Relaxed structures from a DFT study of Ta substituting for Si at the Σ5 (310)[001] symmetric tilt grain boundary in fluorite NiSi2

They can include metastable forms and reference structures, such as a clean host or a free molecule. Learned potentials proposed many of the starting structures, and made any amorphous part.

A periodic cell (Ni56Si111Ta), relaxed in r2SCAN with the first 26 atoms held:
168
Lattice="5.3861 8.5162 0 -5.3861 8.5162 0 0 0 24.5604" pbc="T T T"
Ni -2.555 5.174 0.981
Ni 2.831 5.174 0.981
Si -3.897 9 1.099
Si 1.489 9.001 1.099
Si -1.43 9.138 1.162
Si 3.956 9.138 1.162
Ni 0.074 2.162 1.95
Ni 0.074 10.678 1.95
Ni -0.148 6.167 22.592
Ni -0.148 14.683 22.592
Si -3.992 10.443 22.722
Si 1.394 10.443 22.722
Si -1.388 10.543 22.737
Si 3.998 10.544 22.737
Si -1.474 4.523 23.595
Si -1.474 13.039 23.595
Si 1.407 4.787 23.678
Ni -2.56 8.873 23.684
Ni 2.826 8.874 23.684
Si 1.407 13.303 23.678
Ni -4.142 7.049 24.383
Si -1.248 7.027 24.362
Ni 1.244 7.049 24.383
Si 4.138 7.027 24.362
Si 0.133 2.947 24.469
Si 0.133 11.463 24.469
Si -3.949 6.646 2.032
Si 1.431 6.638 2.027
Si -1.298 6.658 2.14
Si 4.096 6.654 2.135
Si -1.296 3.981 2.626
Si 1.47 3.99 2.626
Si -1.293 12.505 2.621
Si 1.471 12.508 2.634
Ni -2.612 8.304 3.022
Ni 2.781 8.297 3.013
Ni 0.081 5.696 3.645
Ni 0.092 14.223 3.642
Si -3.979 9.999 3.696
Si -1.246 10.005 3.71
Si 1.416 9.996 3.676
Si 4.141 9.998 3.717
Ni -2.61 11.714 4.472
Ni 2.77 11.702 4.489
Si -3.979 7.412 4.608
Si -1.245 7.414 4.619
Si 1.408 7.389 4.572
Si 4.147 7.412 4.616
Si -1.274 4.848 5.317
Si 1.427 4.838 5.312
Si -1.267 13.37 5.302
Si 1.437 13.376 5.304
Ni 0.09 0.589 5.433
Ni 0.105 9.109 5.41
Si -1.277 2.286 6.194
Ni -2.624 6.531 6.241
Ni 2.766 6.523 6.236
Si -3.917 10.794 6.205
Si -1.267 10.819 6.175
Si 1.444 10.815 6.189
Ni 0.081 3.969 6.986
Ni 0.086 12.524 6.974
Si -1.279 8.24 7.1
Si 1.433 8.234 7.083
Si 4.13 8.228 7.119
Si -3.968 8.26 7.215
Si 1.403 5.625 7.874
Si -1.248 5.659 7.863
Ni -2.541 9.947 7.853
Ni 2.781 9.935 7.893
Si -1.301 14.143 7.906
Si 1.404 14.202 7.897
Si 1.407 2.986 8.722
Si -1.196 3.086 8.73
Ni 0.075 7.348 8.712
Si -1.262 11.637 8.695
Si 1.448 11.665 8.661
Ni -0.027 15.813 8.799
Ni 2.694 4.733 9.537
Ni -2.55 4.78 9.516
Si 1.371 9.066 9.572
Si 4.03 9.161 9.688
Si -1.354 9.121 9.753
Si -3.795 6.511 10.338
Ni 0.168 10.874 10.297
Ni 0.119 2.258 10.419
Si 1.325 6.442 10.431
Si 3.846 6.442 10.384
Si -1.275 6.528 10.396
Si 1.43 3.938 11.313
Si -1.432 12.285 11.333
Si 1.539 12.497 11.258
Si -1.387 3.747 11.388
Ni 2.483 8.106 11.371
Ni -2.545 8.033 11.46
Ta 0.002 16.557 11.578
Si -3.656 10.046 11.869
Si 1.322 10.051 12.042
Ni -1.291 10.072 12.063
Ni 3.787 10.089 12.074
Si -0.084 5.538 12.234
Si -0.009 13.992 12.16
Ni -2.799 11.874 13.274
Ni 2.544 11.918 13.305
Si 1.333 7.943 13.447
Si -1.373 8.077 13.428
Si -3.777 7.855 13.52
Si 3.724 8.047 13.46
Ni -0.07 14.882 14.187
Ni -0.048 6.329 14.277
Si -4.121 10.333 14.305
Si -1.397 10.41 14.316
Si 3.944 10.423 14.3
Si 1.252 10.388 14.403
Si -1.465 4.533 14.936
Si 1.323 4.517 14.925
Si -1.459 13.063 14.901
Si 1.287 13.074 14.92
Ni -2.747 8.765 15.321
Ni 2.598 8.762 15.317
Ni -0.064 2.8 15.904
Ni -0.08 11.356 15.949
Si -4.128 7.032 15.971
Si -1.398 7.034 15.991
Si 1.265 7.024 16.015
Si 3.981 7.036 15.958
Ni -2.776 5.332 16.786
Ni 2.635 5.325 16.788
Si -4.13 9.628 16.894
Si 1.243 9.638 16.918
Si 3.996 9.637 16.868
Si -1.397 9.655 16.887
Si -1.422 3.655 17.581
Si 1.285 3.65 17.588
Si -1.425 12.177 17.624
Si 1.284 12.175 17.618
Ni -0.088 7.925 17.719
Ni -0.085 16.417 17.694
Si -1.451 6.22 18.493
Si 1.286 6.217 18.486
Ni 2.642 10.49 18.548
Si -1.44 14.725 18.496
Si 1.281 14.729 18.494
Ni -2.761 10.493 18.558
Ni -0.076 4.511 19.257
Ni -0.07 13.024 19.291
Si -4.118 8.776 19.378
Si -1.422 8.782 19.401
Si 1.277 8.782 19.393
Si 3.974 8.776 19.387
Si -1.391 2.838 20.197
Si 1.265 2.848 20.197
Ni -2.8 7.094 20.209
Ni 2.592 7.091 20.203
Si -1.398 11.354 20.203
Si 1.276 11.358 20.197
Si -1.439 5.369 20.963
Si 1.252 5.362 20.99
Si -1.44 13.885 20.972
Si 1.255 13.88 21
Ni -0.038 1.13 21.052
Ni -0.036 9.652 21.054
Ni -2.775 12.225 21.842
Ni 2.618 12.223 21.84
Si -1.413 7.95 21.879
Si 3.974 7.949 21.878
Si -4.077 7.911 22.085
Si 1.311 7.91 22.083

A periodic cell (Ni56Si111Ta), relaxed in r2SCAN with the first 26 atoms held:
168
Lattice="5.3861 8.5162 0 -5.3861 8.5162 0 0 0 24.5604" pbc="T T T"
Ni -2.555 5.174 0.981
Ni 2.831 5.174 0.981
Si -3.897 9 1.099
Si 1.489 9.001 1.099
Si -1.43 9.138 1.162
Si 3.956 9.138 1.162
Ni 0.074 2.162 1.95
Ni 0.074 10.678 1.95
Ni -0.148 6.167 22.592
Ni -0.148 14.683 22.592
Si -3.992 10.443 22.722
Si 1.394 10.443 22.722
Si -1.388 10.543 22.737
Si 3.998 10.544 22.737
Si -1.474 4.523 23.595
Si -1.474 13.039 23.595
Si 1.407 4.787 23.678
Ni -2.56 8.873 23.684
Ni 2.826 8.874 23.684
Si 1.407 13.303 23.678
Ni -4.142 7.049 24.383
Si -1.248 7.027 24.362
Ni 1.244 7.049 24.383
Si 4.138 7.027 24.362
Si 0.133 2.947 24.469
Si 0.133 11.463 24.469
Si -3.954 6.648 2.03
Si 1.437 6.65 2.032
Si -1.299 6.665 2.141
Si 4.088 6.666 2.142
Si -1.29 3.997 2.63
Si 1.469 4.003 2.639
Si -1.289 12.512 2.632
Si 1.47 12.518 2.639
Ni -2.611 8.317 3.017
Ni 2.781 8.317 3.029
Ni 0.085 5.728 3.655
Si -3.975 10.017 3.697
Si -1.247 10.025 3.71
Si 1.417 10.029 3.688
Si 4.141 10.027 3.724
Ni 0.085 14.238 3.654
Ni -2.607 11.729 4.497
Ni 2.779 11.743 4.505
Si -3.984 7.425 4.583
Si -1.245 7.447 4.621
Si 1.409 7.421 4.594
Si 4.143 7.437 4.637
Si -1.267 4.895 5.335
Si 1.44 4.881 5.318
Si -1.269 13.4 5.33
Si 1.43 13.405 5.336
Ni 0.098 9.154 5.419
Ni 0.099 0.625 5.456
Si -1.266 2.341 6.207
Si 1.463 2.337 6.209
Si -1.273 10.851 6.209
Si 1.453 10.854 6.208
Ni -2.628 6.58 6.267
Ni 2.764 6.558 6.285
Ni 0.103 4.043 7.009
Ni 0.079 12.548 7.013
Si -3.955 8.277 7.132
Si -1.279 8.306 7.083
Si 1.426 8.291 7.092
Si 4.126 8.264 7.13
Si -1.26 5.707 7.905
Ni -2.584 9.985 7.933
Ni 2.803 9.969 7.906
Si 1.422 14.218 7.939
Si 1.415 5.717 7.951
Si -1.274 14.207 7.96
Si -1.242 3.161 8.704
Si 1.45 3.18 8.712
Ni 0.024 7.457 8.742
Si 1.457 11.697 8.706
Si -1.257 11.714 8.754
Ni 0.059 15.892 8.799
Ni -2.571 4.81 9.543
Si -3.943 9.064 9.595
Si 1.403 9.161 9.568
Ni 2.772 4.854 9.656
Si 4.069 9.112 9.761
Si -1.308 9.167 9.809
Ni 0.126 2.297 10.289
Ni 0.158 10.936 10.344
Si -1.377 6.599 10.407
Si 1.37 6.652 10.369
Si 4.169 6.594 10.543
Si -4.045 6.419 10.571
Si 1.479 3.763 11.284
Ni 2.572 8.295 11.327
Si -1.424 3.721 11.38
Ni -2.807 8.114 11.401
Si 1.386 12.675 11.384
Si -1.262 12.286 11.521
Si -0.088 5.538 12.117
Si -4.137 9.919 12.077
Ni -1.226 9.956 12.09
Si 1.264 10.039 12.095
Ni 4.195 9.98 12.139
Ta 2.655 5.705 12.393
Ni 2.552 11.893 13.238
Si -1.436 7.971 13.345
Si 3.926 7.986 13.336
Ni -2.833 11.7 13.291
Si -3.97 7.759 13.396
Si 1.487 7.944 13.448
Ni 0.056 6.304 14.178
Ni -0.172 14.838 14.241
Si -1.409 10.293 14.319
Si 3.955 10.413 14.307
Si -4.105 10.257 14.423
Si 1.307 10.418 14.43
Si 1.247 13.044 14.85
Si -1.428 4.497 14.898
Si 1.355 4.456 14.92
Si -1.479 13.013 14.864
Ni -2.771 8.605 15.271
Ni 2.626 8.767 15.298
Ni -0.049 2.767 15.933
Si -1.356 6.953 15.928
Ni -0.112 11.296 15.933
Si -4.187 6.958 15.976
Si 1.286 7.023 15.995
Si 3.972 7.04 15.997
Ni -2.769 5.281 16.74
Ni 2.622 5.289 16.775
Si -1.42 9.581 16.844
Si -4.111 9.554 16.895
Si 1.243 9.598 16.909
Si 3.996 9.607 16.88
Si -1.425 3.619 17.585
Si 1.289 3.619 17.61
Si -1.425 12.144 17.614
Si 1.269 12.141 17.585
Ni -0.093 7.879 17.693
Ni -0.087 16.411 17.737
Si -1.46 6.183 18.474
Si 1.28 6.185 18.481
Ni -2.751 10.453 18.543
Ni 2.626 10.465 18.549
Si -1.45 14.704 18.485
Si 1.295 14.705 18.474
Ni -0.084 4.484 19.267
Ni -0.065 13.009 19.275
Si -4.117 8.758 19.401
Si -1.412 8.752 19.387
Si 1.264 8.754 19.381
Si 3.967 8.764 19.407
Si -1.403 2.819 20.197
Si 1.27 2.823 20.186
Ni -2.793 7.073 20.204
Ni 2.584 7.07 20.2
Si -1.393 11.334 20.188
Si 1.273 11.346 20.196
Si 1.245 5.349 20.989
Si -1.436 5.356 20.965
Si -1.433 13.873 20.964
Si 1.252 13.868 20.994
Ni -0.04 1.127 21.063
Ni -0.037 9.637 21.05
Ni -2.771 12.215 21.829
Ni 2.615 12.218 21.841
Si -1.416 7.942 21.876
Si 3.966 7.941 21.877
Si -4.074 7.905 22.081
Si 1.31 7.906 22.083

A periodic cell (Ni56Si111Ta), relaxed in r2SCAN with the first 26 atoms held:
168
Lattice="5.3861 8.5162 0 -5.3861 8.5162 0 0 0 24.5604" pbc="T T T"
Ni -2.555 5.174 0.981
Ni 2.831 5.174 0.981
Si -3.897 9 1.099
Si 1.489 9.001 1.099
Si -1.43 9.138 1.162
Si 3.956 9.138 1.162
Ni 0.074 2.162 1.95
Ni 0.074 10.678 1.95
Ni -0.148 6.167 22.592
Ni -0.148 14.683 22.592
Si -3.992 10.443 22.722
Si 1.394 10.443 22.722
Si -1.388 10.543 22.737
Si 3.998 10.544 22.737
Si -1.474 4.523 23.595
Si -1.474 13.039 23.595
Si 1.407 4.787 23.678
Ni -2.56 8.873 23.684
Ni 2.826 8.874 23.684
Si 1.407 13.303 23.678
Ni -4.142 7.049 24.383
Si -1.248 7.027 24.362
Ni 1.244 7.049 24.383
Si 4.138 7.027 24.362
Si 0.133 2.947 24.469
Si 0.133 11.463 24.469
Si -3.953 6.645 2.03
Si 1.439 6.648 2.023
Si -1.3 6.667 2.135
Si 4.096 6.655 2.135
Si -1.293 3.989 2.625
Si 1.475 3.997 2.631
Si -1.289 12.506 2.627
Si 1.465 12.51 2.632
Ni -2.609 8.314 3.023
Ni 2.792 8.304 3.009
Ni 0.089 5.721 3.63
Ni 0.084 14.229 3.648
Si -3.971 10.017 3.691
Si -1.236 10.015 3.712
Si 1.419 10.001 3.673
Si 4.14 10.014 3.709
Ni -2.595 11.724 4.487
Ni 2.764 11.711 4.476
Si -3.985 7.412 4.58
Si -1.24 7.426 4.619
Si 1.424 7.407 4.572
Si 4.15 7.433 4.623
Si -1.285 4.875 5.292
Si 1.442 4.885 5.297
Si -1.264 13.39 5.331
Si 1.436 13.38 5.308
Ni 0.097 0.62 5.421
Ni 0.122 9.114 5.414
Si -1.296 2.313 6.192
Ni -2.633 6.549 6.245
Si -3.912 10.822 6.18
Si -1.241 10.823 6.188
Si 1.463 10.823 6.199
Ni 2.781 6.567 6.262
Ni 0.048 4.045 6.954
Ni 0.105 12.531 6.99
Si -1.232 8.23 7.094
Si -3.948 8.258 7.107
Si 1.431 8.257 7.119
Si 4.141 8.279 7.112
Si -1.284 5.696 7.915
Si 1.425 5.71 7.917
Ni -2.509 9.892 7.914
Ni 2.794 9.942 7.932
Si -1.224 14.22 7.913
Si 1.41 14.214 7.916
Ta 1.456 3.147 8.729
Si -1.263 3.16 8.73
Si -1.201 11.677 8.724
Si 1.448 11.669 8.692
Ni 0.059 7.375 8.79
Ni 0.069 15.932 8.785
Ni -2.621 4.816 9.573
Ni 2.861 4.874 9.604
Si -3.942 9.088 9.621
Si 1.42 9.077 9.614
Si -1.268 9.1 9.839
Si 4.041 9.095 9.832
Ni 0.177 10.867 10.339
Ni 0.073 2.296 10.402
Si -3.986 6.497 10.47
Si 1.406 6.493 10.476
Si -1.381 6.578 10.461
Si 4.035 6.618 10.476
Si 1.496 3.972 11.336
Si 1.472 12.526 11.341
Si -1.448 3.728 11.45
Ni 2.557 8.148 11.44
Ni -2.817 8.162 11.434
Si -1.365 12.235 11.454
Ni -1.195 9.964 12.132
Si 1.32 10.023 12.091
Si -0.112 5.543 12.2
Si -4.226 9.947 12.16
Ni 4.073 9.982 12.161
Si -0.107 14.1 12.226
Ni -2.821 11.84 13.273
Ni 2.541 11.868 13.31
Si -1.476 8.021 13.406
Si 3.886 8.02 13.413
Si -3.939 7.87 13.483
Si 1.415 7.884 13.455
Ni -0.07 6.331 14.246
Si -1.429 10.373 14.332
Ni -0.072 14.869 14.267
Si 1.268 10.358 14.433
Si 3.937 10.388 14.353
Si -4.063 10.364 14.466
Si -1.468 4.509 14.939
Si 1.296 4.511 14.928
Si -1.468 13.027 14.937
Si 1.28 13.033 14.948
Ni -2.76 8.707 15.334
Ni 2.589 8.715 15.32
Ni -0.082 2.783 15.956
Si -4.134 7.012 16.022
Si -1.404 7.001 15.987
Si 1.242 7.001 16.012
Si 3.965 7.018 15.99
Ni -0.093 11.307 15.96
Ni -2.774 5.303 16.798
Ni 2.61 5.303 16.796
Si -4.14 9.588 16.927
Si -1.4 9.611 16.892
Si 1.236 9.594 16.925
Si 3.975 9.607 16.88
Si -1.432 3.636 17.616
Si 1.274 3.634 17.619
Si -1.438 12.155 17.619
Si 1.273 12.151 17.617
Ni -0.097 7.885 17.731
Ni -0.102 16.409 17.728
Si -1.458 6.192 18.505
Si 1.278 6.193 18.499
Si -1.458 14.709 18.501
Si 1.275 14.713 18.5
Ni -2.762 10.47 18.561
Ni 2.624 10.47 18.557
Ni -0.081 4.494 19.286
Ni -0.081 13.011 19.284
Si -4.124 8.762 19.401
Si -1.424 8.763 19.406
Si 1.265 8.761 19.399
Si 3.961 8.766 19.407
Si -1.401 2.823 20.203
Si 1.266 2.833 20.202
Ni -2.807 7.08 20.214
Ni 2.583 7.079 20.213
Si -1.4 11.34 20.204
Si 1.266 11.35 20.201
Si -1.443 5.363 20.974
Si 1.249 5.353 21
Si -1.442 13.878 20.974
Si 1.248 13.868 21
Ni -0.041 1.126 21.062
Ni -0.04 9.642 21.059
Ni -2.773 12.219 21.842
Ni 2.612 12.219 21.841
Si -1.418 7.942 21.881
Si 3.969 7.943 21.882
Si -4.078 7.908 22.09
Si 1.308 7.907 22.088

A slab (Ni56Si111Ta), relaxed in r2SCAN with the first 26 atoms held:
168
Lattice="5.3861 8.5162 0 -5.3861 8.5162 0 0 0 37.64" pbc="T T F"
Ni -0.23 6.217 18.13
Ni -0.23 14.733 18.13
Si -4.056 10.479 18.212
Si 1.33 10.479 18.212
Si -1.439 10.577 18.234
Si 3.947 10.577 18.234
Si -1.525 4.531 19.101
Si -1.525 13.046 19.101
Si 1.354 4.805 19.171
Ni -2.628 8.946 19.198
Ni 2.758 8.946 19.198
Si 1.354 13.321 19.171
Ni -4.043 7.02 19.839
Si -1.496 6.996 19.829
Ni 1.343 7.019 19.839
Si 3.89 6.996 19.829
Si 0.082 2.97 19.974
Si 0.082 11.487 19.974
Ni -2.606 5.163 21.07
Ni 2.78 5.162 21.07
Si -3.947 8.991 21.174
Si 1.439 8.991 21.174
Si -1.452 9.127 21.224
Si 3.934 9.127 21.224
Ni 0.034 2.175 22.011
Ni 0.034 10.691 22.011
Si 2.029 3.8 6.827
Si -2.616 4.416 6.839
Si 1.385 10.902 7.117
Si 3.687 10.583 7.233
Si -1.095 11.69 7.599
Si 0.741 13.325 8.043
Si 1.57 5.593 8.185
Ni -0.116 9.579 8.153
Ni -0.193 0.774 8.284
Ta -0.123 3.615 8.548
Si 3.747 7.721 8.943
Si -3.976 7.794 8.896
Si -1.547 7.879 8.875
Si 1.285 7.9 8.858
Ni 2.487 11.911 9.01
Ni -2.774 12.159 9.151
Si -4.09 10.295 9.655
Ni -0.102 6.21 9.766
Si 3.845 10.247 9.822
Si -1.448 10.418 9.791
Ni -0.061 14.677 9.789
Si 1.159 10.35 9.869
Si -1.559 4.554 10.511
Si 1.203 12.938 10.592
Si 1.26 4.559 10.686
Si -1.43 13.029 10.677
Ni 2.503 8.671 10.766
Ni -2.775 8.801 10.763
Ni -0.149 2.797 11.396
Si 3.945 7.012 11.439
Si -4.169 7.086 11.428
Si -1.446 7.068 11.41
Si 1.161 7.008 11.498
Ni -0.116 11.274 11.568
Ni -2.826 5.383 12.276
Si -4.178 9.649 12.32
Si 3.906 9.626 12.321
Ni 2.581 5.386 12.402
Si -1.477 9.625 12.395
Si 1.204 9.584 12.394
Si 1.206 3.647 13.115
Si -1.479 3.668 13.082
Ni -0.165 7.893 13.202
Si -1.484 12.172 13.169
Si 1.248 12.192 13.161
Ni -0.141 16.456 13.155
Si -1.517 6.225 14.012
Si 1.215 6.244 14.047
Si 3.899 6.271 14.049
Ni 2.591 10.5 14.03
Si 1.218 14.769 13.986
Ni -2.842 10.502 14.054
Ni -0.144 4.511 14.781
Ni -0.119 13.061 14.805
Si -4.187 8.799 14.867
Si -1.489 8.795 14.887
Si 1.207 8.799 14.871
Si 3.924 8.799 14.885
Si -1.454 2.843 15.702
Si 1.203 2.856 15.713
Ni -2.87 7.122 15.718
Ni 2.527 7.144 15.744
Si -1.462 11.38 15.697
Si 1.221 11.378 15.694
Si -1.5 5.399 16.477
Si 1.176 5.401 16.513
Ni -0.101 9.674 16.537
Si -1.496 13.925 16.488
Si 1.185 13.919 16.53
Ni -0.095 1.14 16.558
Ni -2.832 12.26 17.334
Ni 2.558 12.25 17.335
Si -1.476 7.993 17.386
Si 3.911 7.994 17.402
Si -4.136 7.935 17.6
Si 1.25 7.943 17.607
Si -4.003 6.657 22.083
Si 1.383 6.656 22.082
Si -1.302 6.675 22.176
Si 4.083 6.675 22.176
Si -1.335 3.992 22.71
Si 1.429 3.997 22.71
Si -1.335 12.508 22.711
Si 1.429 12.513 22.71
Ni -2.646 8.307 23.073
Ni 2.74 8.307 23.073
Ni 0.05 5.703 23.704
Si -4.003 10.021 23.745
Si 1.383 10.021 23.745
Ni 0.05 14.22 23.704
Si -1.296 10.025 23.768
Si 4.09 10.025 23.768
Si -4.014 7.4 24.64
Si 1.373 7.4 24.641
Ni -2.651 11.72 24.56
Ni 2.735 11.72 24.56
Si -1.278 7.413 24.668
Si 4.107 7.413 24.668
Ni 0.054 0.623 25.442
Si -1.29 4.852 25.392
Si 1.382 4.85 25.398
Ni 0.054 9.139 25.442
Si -1.29 13.368 25.392
Si 1.382 13.366 25.397
Si -1.314 2.314 26.279
Si 1.407 2.315 26.279
Ni -2.649 6.517 26.289
Ni 2.737 6.516 26.29
Si -1.313 10.83 26.279
Si 1.408 10.831 26.28
Ni 0.044 3.989 27.087
Si -3.963 8.265 27.102
Si -1.329 8.265 27.103
Si 1.423 8.265 27.103
Si 4.057 8.265 27.103
Ni 0.044 12.505 27.086
Ni -2.643 9.941 27.923
Ni 2.743 9.941 27.924
Si -1.293 5.669 27.982
Si 1.383 5.669 27.982
Si -1.293 14.185 27.982
Si 1.383 14.185 27.982
Ni 0.044 7.41 28.638
Ni 0.044 15.926 28.637
Si -1.333 3.155 28.884
Si 1.426 3.152 28.878
Si -1.333 11.671 28.884
Si 1.426 11.669 28.878
Ni -2.649 4.89 29.618
Ni 2.737 4.889 29.619
Si -3.997 9.032 29.714
Si -1.296 9.034 29.72
Si 1.389 9.032 29.714
Si 4.09 9.034 29.72
Ni 0.049 2.181 30.316
Ni 0.048 10.697 30.315
Si -1.157 6.487 30.467
Si 1.246 6.485 30.469
Si -1.157 15.003 30.467
Si 1.247 15.001 30.468
Ni -2.649 7.996 31.139
Ni 2.737 7.996 31.139

A slab (Ni56Si111Ta), relaxed in r2SCAN with the first 26 atoms held:
168
Lattice="5.3861 8.5162 0 -5.3861 8.5162 0 0 0 37.64" pbc="T T F"
Ni -0.23 6.217 18.13
Ni -0.23 14.733 18.13
Si -4.056 10.479 18.212
Si 1.33 10.479 18.212
Si -1.439 10.577 18.234
Si 3.947 10.577 18.234
Si -1.525 4.531 19.101
Si -1.525 13.046 19.101
Si 1.354 4.805 19.171
Ni -2.628 8.946 19.198
Ni 2.758 8.946 19.198
Si 1.354 13.321 19.171
Ni -4.043 7.02 19.839
Si -1.496 6.996 19.829
Ni 1.343 7.019 19.839
Si 3.89 6.996 19.829
Si 0.082 2.97 19.974
Si 0.082 11.487 19.974
Ni -2.606 5.163 21.07
Ni 2.78 5.162 21.07
Si -3.947 8.991 21.174
Si 1.439 8.991 21.174
Si -1.452 9.127 21.224
Si 3.934 9.127 21.224
Ni 0.034 2.175 22.011
Ni 0.034 10.691 22.011
Si 2.519 4.303 6.477
Si -2.795 4.777 7.031
Si 1.209 2.542 7.231
Si 1.172 11.483 7.374
Si -1.023 3.363 7.57
Si -1.063 11.784 7.636
Ni -0.23 1.161 8.13
Si 0.856 4.967 8.056
Ni -0.013 9.711 8.146
Si -4.41 7.921 8.645
Si -1.334 8.021 8.624
Si 3.781 7.942 8.9
Si 1.347 7.976 8.881
Ni -2.859 12.079 8.99
Ni 2.633 12.107 9.149
Ta -2.821 6.188 9.42
Si -1.481 10.394 9.739
Ni 0.004 6.269 9.754
Si -4.174 10.377 9.767
Si 1.265 10.447 9.827
Si 3.905 10.399 9.837
Ni -0.209 14.796 9.868
Si -1.303 4.468 10.641
Si 1.251 4.498 10.608
Ni -2.823 8.726 10.631
Si -1.498 13.038 10.562
Si 1.05 12.963 10.587
Ni 2.555 8.796 10.806
Si -1.392 7.096 11.449
Ni -0.056 2.76 11.52
Si -4.233 7.1 11.506
Si 1.234 7.074 11.46
Si 3.873 7.07 11.48
Ni -0.183 11.277 11.508
Ni -2.814 5.405 12.285
Si -4.132 9.58 12.331
Si -1.499 9.593 12.312
Ni 2.549 5.365 12.351
Si 1.192 9.645 12.386
Si 3.923 9.655 12.376
Si -1.476 3.68 13.124
Si -1.492 12.184 13.144
Si 1.218 12.206 13.115
Si 1.247 3.656 13.177
Ni -0.142 7.917 13.181
Ni -0.155 16.453 13.196
Si -1.504 6.24 14.016
Si 1.21 6.241 14.018
Si 3.881 6.247 14.023
Ni -2.803 10.472 14.029
Ni 2.566 10.535 14.045
Si 1.225 14.763 13.999
Ni -0.14 4.528 14.803
Ni -0.126 13.056 14.793
Si -4.178 8.797 14.88
Si -1.464 8.789 14.888
Si 1.21 8.817 14.866
Si 3.907 8.819 14.89
Si -1.462 2.861 15.714
Si 1.215 2.852 15.69
Ni -2.859 7.123 15.723
Ni 2.522 7.141 15.718
Si -1.45 11.369 15.687
Si 1.212 11.389 15.708
Ni -0.097 1.153 16.55
Si -1.501 5.401 16.489
Si 1.181 5.408 16.519
Ni -0.093 9.668 16.547
Si -1.496 13.927 16.478
Si 1.181 13.918 16.524
Ni -2.828 12.254 17.32
Ni 2.552 12.256 17.345
Si -1.473 7.995 17.391
Si 3.91 7.993 17.394
Si -4.136 7.937 17.597
Si 1.25 7.938 17.604
Si -4.003 6.657 22.082
Si 1.383 6.656 22.083
Si -1.303 6.675 22.177
Si 4.083 6.675 22.176
Si -1.335 3.992 22.71
Si 1.429 3.997 22.71
Si -1.335 12.508 22.71
Si 1.429 12.513 22.709
Ni -2.646 8.308 23.074
Ni 2.74 8.307 23.073
Ni 0.05 5.703 23.705
Si -4.003 10.021 23.745
Si 1.383 10.021 23.745
Ni 0.05 14.22 23.704
Si -1.296 10.025 23.768
Si 4.09 10.025 23.768
Si -4.014 7.4 24.64
Si 1.372 7.4 24.641
Ni -2.651 11.72 24.56
Ni 2.735 11.72 24.56
Si -1.278 7.413 24.668
Si 4.107 7.413 24.668
Ni 0.054 0.623 25.442
Si 1.382 4.85 25.398
Si -1.29 4.852 25.392
Ni 0.054 9.139 25.442
Si -1.29 13.368 25.392
Si 1.382 13.366 25.397
Si -1.314 2.314 26.279
Si 1.407 2.315 26.28
Ni -2.649 6.516 26.29
Ni 2.737 6.516 26.29
Si -1.314 10.83 26.28
Si 1.408 10.831 26.279
Ni 0.044 3.989 27.087
Si -3.963 8.265 27.103
Si -1.329 8.265 27.103
Si 1.423 8.265 27.103
Si 4.057 8.265 27.103
Ni 0.044 12.505 27.086
Ni -2.643 9.941 27.924
Ni 2.743 9.941 27.924
Si -1.293 5.669 27.983
Si 1.383 5.669 27.982
Si -1.293 14.185 27.982
Si 1.383 14.185 27.982
Ni 0.045 7.41 28.638
Ni 0.044 15.926 28.638
Si -1.333 3.155 28.884
Si 1.426 3.152 28.878
Si -1.333 11.671 28.884
Si 1.426 11.669 28.878
Ni -2.649 4.89 29.619
Ni 2.737 4.889 29.618
Si -3.997 9.032 29.714
Si -1.296 9.034 29.721
Si 1.389 9.033 29.714
Si 4.09 9.034 29.72
Ni 0.048 2.181 30.316
Ni 0.048 10.697 30.316
Si -1.156 6.487 30.467
Si 1.247 6.485 30.468
Si -1.157 15.004 30.467
Si 1.246 15.001 30.468
Ni -2.649 7.995 31.139
Ni 2.737 7.997 31.139
